First-principles data

HSE06 on r2SCAN+rVV10 geometries run on wurtzite Al0.75Sc0.25N with Zn on 2.08% of the cation sites and Hf on 2.08% of the cation sites, stress-free, one quasi-random Al34Sc12HfZnN48 cell (remark: this method missed its lab check) finished: calculated band gap (counting any defect levels) = 4.57 eV
ωB97M-V//ωB97X-D3(BJ) run on gas-phase methyl/chloride exchange between (CH3C5H4)Pt(CH3)3 and TiCl4, forming (CH3C5H4)Pt(CH3)2Cl and Ti(CH3)Cl3 (remark: not checked against measurements) finished: reaction enthalpy at 298 K = 73.2 kJ/mol, Gibbs energy of reaction at 100 °C and 1 bar = 67.2 kJ/mol, Gibbs energy of reaction at 200 °C and 1 bar = 65.0 kJ/mol, Gibbs energy of reaction at 300 °C and 1 bar = 62.6 kJ/mol, Gibbs energy of reaction at 400 °C and 1 bar = 60.1 kJ/mol
PBEsol ΔSCF on r2SCAN+rVV10 geometries run on clean (0001) surface of β-Si3N4, surface N atom (bonded to 2 Si, and to Ga of the adsorbate; 0.3 Å below the adsorbate-free surface's top heavy atom; one of 3 alike) beside reacted GaEt3 (split into C2H5Ga (on N) and 2 × C2H5 (on Si)), θ = 0.67 nm⁻² (remark: its lab check passed, but had no case like this; the surface is metastable, as it has a lower form; other products may be lower) finished: core-level N 1s binding energy (from the vacuum level of the adsorbate-free surface, calibrated to one measured line) = 402.44 eV, core-level N 1s binding-energy shift (relative to the substrate's own line) = -0.37 eV
optB86b-vdW run on an antiparallel bilayer of GaSe-type AlS on HfS2 sliding from AbC AccA to AbC BaaB stacking, sites lettered from the bottom, anions in capitals, strained to a common lattice (remark: not checked against measurements; this method probably binds layers somewhat too strongly) finished: interlayer binding energy (in AbC AccA stacking) = 20.91 meV/Å², sliding barrier (out of AbC AccA stacking) = 18.54 meV per unit cell, sliding barrier per area (out of AbC AccA stacking) = 1.665 meV/Å², sliding barrier (out of AbC BaaB stacking) = 6.71 meV per unit cell
DFT (r2SCAN) run on a-In–Ga–Zn–O with cation ratio In:Ga:Zn = 1:1:4, O atom (bonded to 1 In, 2 Ga and 1 Zn at 1.89 to 2.31 Å), defect-free, melt-quenched sample 5 (remark: such values missed their lab check; a learned potential made the glass; the sign means little, as η is near 1) finished: quadrupole coupling C_Q of ¹⁷O = 1.56 MHz, field-gradient asymmetry η = 0.93
B3LYP-D4/C-PCM run on TS3 (aq.) of Si-Ge bond hydrolysis in cluster Si(OH)3-GeH3 modelling SiGe, water attack assisted by H3PO4, 3 further explicit waters, etchant at 1 mol/L, associative path; at this point: 2 H transfers finished: Si-Ge distance (bond to the leaving group) = 4.035 Å, magnitude of the imaginary frequency = 1121 cm-1
hybrid DFT (HSE06) run on HfO2 [Pca21], N on O's site next to Zr on Hf's site, charge 0, spin 1/2, on the O site with 3 Hf at a mean 2.10 Å, about C1 symmetry, nucleus: Hf with 6 O at 2.04 to 2.26 Å and 1 N at 2.18 Å, 2.18 Å from the atom with the most spin (remark: the electron may be partly the host's own; the isotropic part lacks core polarization) finished: principal ¹⁷⁷Hf hyperfine value (smallest in size) = -20.1 MHz, principal ¹⁷⁷Hf hyperfine value (middle in size) = -20.7 MHz, principal ¹⁷⁷Hf hyperfine value (largest in size) = -21.8 MHz
optB88-vdW on rev-vdW-DF2 geometries run on uncoated beta-Mo2N(001), ordered monolayer of the amine C8H19N (R-NH2 → RNH2*, R = octyl) (remark: not checked against measurements; r2SCAN+rVV10's magnetism here may be an artefact; the uncoated surface has a lower, rebuilt form; a small difference, which magnifies errors) finished: reaction energy per added molecule (on going from 3.69 to 5.54 per nm², negative if favourable) = -1.7 eV
LAK on r2SCAN geometries run on Si3Ge (P-4m2) with a substitutional Mg concentration of 7.5×10²⁰/cm³ (6.25% of Ge lattice sites), ordered alloy phase, periodic dopants in the neutral charge state, undoped r2SCAN lattice vectors, spin-orbit effects omitted (remark: not checked against measurements; its carriers are neither clearly free nor bound) finished: shift of the conduction band edge on doping (aligned at the host's cores) = 0.101 eV, spectral weight kept by the conduction band edge = 90 %, share of the conduction band edge on Mg = 1.0 %, spin splitting of the conduction band edge (minority minus majority) = 0.026 eV
PBEsol on rescaled r2SCAN geometries run on TiSi [Pnma], free-standing 1.95 nm thick (100) film, 24 atomic layers, both faces Ti-terminated and cut 0.86 Å above the next Si layer, 300 K, current along [001] (remark: not checked against measurements; very sensitive to the Fermi level) finished: ballistic conductance per width (Fermi level shifted by -0.2 eV) = 7.99 G₀/nm, ballistic conductance per width (Fermi level shifted by -0.1 eV) = 5.96 G₀/nm, ballistic conductance per width (Fermi level shifted by +0.1 eV) = 7.72 G₀/nm, ballistic conductance per width (Fermi level shifted by +0.2 eV) = 7.55 G₀/nm
LAK on r2SCAN geometries run on amorphous gallium zinc oxide with an atomic Ga:Zn ratio of 5:1, Zn atom (bonded to 4 O; 3.97 Å from the defect) at an O vacancy holding two H (charge +2; as one H on metal and a hydroxyl; the missing O was bonded to 2 Ga and 1 Zn; nearest metals Ga at 1.8 Å, Ga at 2.1 Å, Zn at 2.5 Å, Ga at 2.9 Å and Ga at 3.1 Å) (remark: such values missed their lab check; a learned potential made the glass; the sign means little, as η is near 1) finished: quadrupole coupling C_Q of ⁶⁷Zn = -28.3 MHz
HSE06 on r2SCAN geometries run on amorphous In2O3, H atom (of a hydroxyl; nearest O at 0.993 and 1.62 Å; its O has In at 2.23 Å (which has 5 O), In at 2.27 Å (6 O), In at 2.42 Å (6 O)) at interstitial H (charge -1; as a hydroxyl; nearest metals In at 2.6 Å, In at 2.7 Å, In at 2.7 Å, In at 2.8 Å and In at 2.9 Å) (remark: such values missed their lab check, which had only other elements; a learned potential made the glass; it may ionize in a larger cell; metals trap two of the electrons, and in HSE06 such forms are almost never as stable as charge +1; includes a lasting rearrangement of the glass) finished: quadrupole coupling C_Q of ²H = 0.208 MHz, field-gradient asymmetry η = 0.00
r2SCAN with HSE06 band edges run on c-BN, vanadium-on-boron substitution (remark: such peaks were too low in GaN; this method missed its lab check on levels) finished: emission peak if radiative (electron capture at charge +1) = 3.03 eV
r2SCAN ΔSCF run on amorphous indium zinc oxide with an atomic In:Zn ratio of 1:5, O atom (of those within 4 Å) whose 1s level changes most at an O vacancy (charge +2) (remark: not checked against measurements; a learned potential made the glass; some sites aren't minima in HSE06; some sites include a lasting rearrangement of the glass) finished: scatter (1σ) of the core-level O 1s binding-energy shift (over 25 sites) = 0.39 eV
PBEsol ΔSCF on r2SCAN+rVV10 geometries run on GaN (10-10) face with all top gallium sites singly occupied by NH2 and all top nitrogen sites singly occupied by hydrogen, C atom (in C2H6Ga; bonded to 3 H and Ga; one of 2 alike) of the adsorbed product of the step N-H* + GaMe3 → N-GaMe2* + CH4, θ = 1.01 nm⁻² (remark: its lab check passed, but had no case like this; the product may have lower forms) finished: core-level C 1s binding energy (from the vacuum level of the adsorbate-free surface, calibrated to one measured line) = 288.00 eV
r2SCAN on r2SCAN+rVV10 geometries run on α-Al2O3 (0001) (hydroxylated, bridging OH: 15.3 nm⁻²), Al atom (in C4H13AlNO; bonded to H, O and N, and to 3 O of the surface) of the adsorbed product of the step O-AlH2(NEtMe2)* + H2O → O-AlH(OH)(NEtMe2)* + H2 (earlier: AlH3(NEtMe2) binds at O-H and loses H as H2), θ = 0.73 nm⁻² (remark: the product may have lower forms) finished: Bader charge of Al (ground state) = 2.45 e, Bader charge of Al (with the core hole, counting its charge) = 2.72 e, adsorbate's gain of Bader electrons with the core hole (which overstates the charge transfer) = 0.28
RPBE run on a single Ni adatom at an A step (with a square microfacet) of Al(111) (remark: the adatom is metastable, as it's lower once it enters or rearranges the surface) finished: energy at the step's foot relative to the terrace = -1.015 eV
optB88-vdW//rev-vdW-DF2 run on MoO(OH)Br2 adsorbed on Si-terminated Mo5Si3(110) (remark: the same calculation in rev-vdW-DF2 missed its lab check; some starts fell apart, so it may be short-lived) finished: formation energy (against Mo(s), HBr(g), H2O(g) and H2(g)) = -4.46 eV
optB88-vdW//rev-vdW-DF2 run on cyclo[CCHCHCHCHCH] adsorbed on a Si/Ti-terminated C54-TiSi2(131) slab (axes a < b < c) (remark: the same calculation in rev-vdW-DF2 missed its lab check) finished: formation energy (against CH4(g) and H2(g)) = 5.23 eV
hybrid DFT (HSE06) run on missing O atom with N added, near the boundary of amorphous SiO2 on amorphous InGaZnO4, in the amorphous InGaZnO4, 1.3 Å away from interface 1 (remark: one site in one model; the passivant doesn't stay bonded at the defect) finished: net spin moment (charge state +5) = 0.00 μB, length of the N atom's shortest bond, to O (charge state +5) = 1.172 Å, intrinsic atomic orbital (IAO) charge of the N atom (charge state +5) = 0.33 e
PBEsol on rescaled r2SCAN geometries run on cubic Al2Sc [Fd-3m], free-standing 0.36 nm thick (110) film, 3 atomic layers, Al-terminated on both sides, T = 300 K, transport along [1-10] (remark: not checked against measurements) finished: ballistic conductance per width = 4.59 G₀/nm, ballistic conductance per cross-sectional area = 1.00 ×10¹⁵ S/m², ratio to the bulk's ballistic conductance per area = 1.84, ratio to the bulk's conductivity (at the same constant relaxation time) = 1.78, share of the ballistic conductance in the majority spin channel = 49 %
DFT (PBEsol) run on oxygen diffusion in bulk body-centered cubic tantalum (remark: the same calculation in r2SCAN missed its lab check) finished: activation energy including any defect formation = 1.04 eV
HSE06 on r2SCAN+rVV10 geometries run on planar layered-hexagonal ZnS, constrained flat, no applied stress or strain (remark: not checked against measurements) finished: highest filled level relative to the wurtzite phase's (aligned at the anions) = 0.08 eV, lowest empty level relative to the wurtzite phase's (aligned at the anions) = -0.88 eV
DD-RSH-CAM run on Zn2SnO4 [P4122], Ru on Sn's site finished: distance from the Ru atom to its nearest neighbour, O (charge +2) = 1.85 Å, displacement of the Ru atom from the lattice site (charge +2) = 0.09 Å, distance from the Ru atom to its nearest neighbour, O (charge +1) = 1.88 Å, displacement of the Ru atom from the lattice site (charge +1) = 0.00 Å, distance from the Ru atom to its nearest neighbour, O (charge 0) = 1.95 Å, displacement of the Ru atom from the lattice site (charge 0) = 0.03 Å